First-principles data

Calculations on the (011) surface of LaCuTeS (P21/c) (ending in Cu over Te) with r2SCAN yield an outward relaxation of surface Cu atoms relative to the slab center of -1.27 angstrom.